monoclinic Ca₄HfPtO₈ (calcium hafnium platinum oxide) (space group P2/m, no. 10)
functional: PBEsol
transverse wave speed cT in a polycrystalline solid: 3.277 km/s
elastic-constant Debye temperature TD: 466.3 K

tetragonal Sr-Zn-Al compound SrZn₂Al₂ (space group I4/mmm, no. 139), (100)-oriented surface, 6.3 Å thick layer
functional: r2SCAN
specific surface energy: 1.1 J/m2

TaPd2 (space group Immm), (010) surface, 7.7 Å film
functional: HSE06
calculated band gap Eg: 0.0 eV

triclinic Pb₇S₅Se₂ (space group P1̄, no. 2)
functional: SevenNet-l3i5 (machine-learned potential)
VRH shear modulus G: 23.60 GPa
Young's modulus (Voigt–Reuss–Hill average): 61.21 GPa
ν_VRH: 0.297
longitudinal sound velocity vl (polycrystalline): 3.299 km/s
transverse wave speed cT in a polycrystalline solid: 1.773 km/s
elastic-constant Debye temperature TD: 194.2 K

tetragonal Zn-Al compound Zn₃Al (space group P4/mmm, no. 123), (110)-oriented surface, 9.8 Å thick layer
functional: HSE06
remark: doubtful: it includes the strain energy of another functional's geometry
specific surface energy: 1.0 J/m2

hexagonal YSeF (space group P6₃/mmc, no. 194), (101̄0)-oriented surface, 7.0 Å thick layer
functional: HISS+SOC
ionization potential: 7.5 eV

triclinic SnGe₅ (tin germanide) (space group P1, no. 1)
functional: r2SCAN
a: 4.117 Å
lattice parameter b: 8.247 Å
unit-cell edge length c: 9.220 Å

tetragonal Mo-W-Al compound Mo₂WAl (space group P4/mmm, no. 123)
functional: MACE-MPA-0 (machine-learned potential)
B0: 217 GPa

trigonal TaGe₂ (tantalum germanide) (space group P3₂12, no. 153), germanium-site silicon, 1 out of 18
functional: r2SCAN
energy of substitution: -0.3 eV

orthorhombic Hf₂AlSi₂ (hafnium aluminum silicide) (space group Immm, no. 71)
functional: r2SCAN
a: 3.842 Å
lattice parameter b: 5.567 Å
unit-cell edge length c: 7.756 Å
calculated density: 8.812 g/cc
mean nearest-neighbour distance: 2.554 Å
shortest interatomic distance: 2.372 Å

La8SiSb5 (space group I-4), neutral N interstitial, 28-atom cell, from the pure elements
functional: r2SCAN+SOC
remark: doubtful: it includes the strain energy of another functional's geometry
E_form: -1.9 eV

tetragonal YB₄ (yttrium boride) (space group P4/mbm, no. 127), yttrium-site indium, 1 out of 8
functional: PBEsol
remark: doubtful: the result may have an error that comes from the set-up or the analysis
mean dopant–neighbour distance over the 18 closest atoms: 2.908 Å

monoclinic ordered Sc₂Hf₀.₅Ti₁.₅Ir₃ (space group Cm, no. 8)
functional: r2SCAN
average bond length from Hf to its 7 closest atoms: 2.724 Å
average bond length from Ti to its 7 closest atoms: 2.684 Å

tetragonal Ag-Ga compound Ag₅Ga₄ (space group I4/mmm, no. 139), (110)-oriented surface, 21.0 Å thick layer
functional: WC
remark: doubtful: it includes the strain energy of another functional's geometry
specific surface energy: 0.7 J/m2

tetragonal CeCuOTe (space group P4/nmm, no. 129)
functional: r2SCAN
average DOS within approximately ±0.4 eV of the Fermi level: 0.768 states/eV per atom
spin polarization near EF: 98.17 %
maximum local spin moment: 0.960 Bohr magnetons

elpasolite Cs₂NaLaBr₆ (space group Fm3̄m, no. 225)
functional: r2SCAN
E_f: -2.2 eV/atom

cubic LiBa₂RuO₆ (lithium barium ruthenium oxide) (space group Fm3̄m, no. 225)
functional: HSE06
total magnetic moment per atom: 0.1 μB per atom

rhombohedral Ba-Pt-Al compound BaPtAl₂ (space group R3m, no. 160)
functional: r2SCAN
a: 4.383 Å
unit-cell edge length c: 18.39 Å
calculated density: 6.289 g/cc
mean nearest-neighbour distance: 2.757 Å
shortest interatomic distance: 2.540 Å

monoclinic Ni₆Ag₂CoCu₃Sn₄ (space group Cm, no. 8)
functional: HSE06
remark: doubtful: it includes the strain energy of another functional's geometry
Ni₃AgCu₂Sn₂–Ni₃AgCo₂Sn₂ mixing energy (Pm endmembers as reference): 5.593 meV atom⁻¹

cubic Au-Al compound AuAl₇ (space group Fm3̄m, no. 225), neutral carbon interstitial defect, 64 atoms per supercell
functional: r2SCAN
average DOS within approximately ±0.4 eV of the Fermi level: 0.334 states/eV per atom

orthorhombic Co₅NiGe₂Si₄ (space group Pmm2, no. 25)
functional: r2SCAN
a: 3.921 Å
lattice parameter b: 3.928 Å
unit-cell edge length c: 8.636 Å

trigonal Ru-Ir-Co compound Ru₃Ir₂Co (space group P3̄m1, no. 164), (101̄0)-oriented surface, 6.9 Å thick layer
functional: BEEF-vdW
total magnetic moment per atom: 0.3 μB per atom

monoclinic Na₂ThAg₂Se₄ (sodium thorium silver selenide) (space group C2/m, no. 12), (001)-oriented surface, 13.9 Å thick layer
functional: r2SCAN
calculated band gap Eg: 1.7 eV

CeCu2In (space group Fm-3m), (110) surface, 4.7 Å film
functional: PBEsol
mean nearest-neighbour distance: 2.696 Å
slab thickness between the outermost nuclei: 2.753 Å
shortest interatomic distance: 2.643 Å

monoclinic Mg₄SnSeS₂Te₂ (space group Pm, no. 6)
functional: PBEsol
E_f: -0.9 eV/atom

orthorhombic ZrGeSSe₃ (space group Cmc2₁, no. 36), 2D sheet, 1L
functional: r2SCAN+D3(BJ)
cleaving energy: 0.4 J/m2

Zr2Ga (space group P63/mmc), (10-10) surface, 16.7 Å film
functional: PET-OMat-S (machine-learned potential)
specific surface energy: 1.8 J/m2

ZrNiZn3 (space group P21/m)
functional: PBEsol
remark: without LO-TO splitting
highest phonon wavenumber at q = 0 (without LO–TO splitting): 257 cm^-1

orthorhombic ordered PbS₀.₇₅Se₀.₂₅ (space group Cmmm, no. 65), lead-site bismuth (next to 5 S and 1 Se), 1 out of 16
functional: LDA
calculated highest occupied to lowest unoccupied eigenvalue gap: 0.000 eV

NbO, (110) film, about 10 Å thick
functional: vdW-DF2
average DOS within approximately ±0.2 eV of the Fermi level: 0.630 states/eV per atom

tetragonal Pt-Ni-Sn compound Pt₄Ni₃Sn (space group I4/mmm, no. 139), (100)-oriented surface, 9.7 Å thick layer
functional: AM05
average DOS within approximately ±0.2 eV of the Fermi level: 1.347 states/eV per atom
spin polarization near EF: -46.52 %
maximum local spin moment: 0.691 Bohr magnetons

tetragonal BeAl₂SiN₄ (space group I4̄2m, no. 121), aluminum-site zinc, 1 out of 16
functional: r2SCAN
energy of substitution: 4.8 eV